With PET-OMat-S (machine-learned potential), we obtain for YPdMn (Pmma) (remark: not the ground state; doubtful: it relaxed to a cell whose proportions differ from the given one's by over 8%) a heat of formation of -0.31 eV atom⁻¹.
Calculations on PdPt2La3Mg3 (No. 189) with PBEsol yield a calculated Eg of 0.00 eV.
Calculations on Al3CoMn2 (No. 123) (+1.5% equibiaxial strain in (001)) with rSCAN yield a density of states N(E) averaged over approximately EF ± 0.2 eV of 0.366 states/eV per atom, a spin polarization near EF of -32.57 % and a largest atomic spin magnetic moment of 2.637 μB.
Calculations on GeSi2O6 (No. 21) (+0.8% equibiaxial strain in (001)) with r2SCAN yield an elastic strain energy of 0.544 meV per atom and a half-trace of the in-plane stress tensor (compression negative) of 0.956 GPa.
Calculations on Mg2Cd6S7Se (P3m1) with PBEsol yield a strong optical absorption onset E_onset at 10 μm⁻¹ of 2.948 eV, a reflectivity R(λ = 589 nm) of 20.64 %, a real part of the complex refractive index at 589 nm of 2.637, an imaginary refractive index (589 nm) of 0.250, a real part of the complex refractive index at 193 nm of 2.342 and an imaginary refractive index (193 nm) of 1.781.
With r2SCAN, we obtain for Hf3MoSe6 (R-3) a cell volume per atom of 22.1 Å3/atom.
With r2SCAN, we obtain for NiRu2IrLa2 (No. 12) a heat of formation of -0.39 eV atom⁻¹.
With vdW-DF-cx, we obtain for Pt3Ta (No. 139) a density of states N(E) averaged over approximately EF ± 0.2 eV of 0.343 states/eV per atom.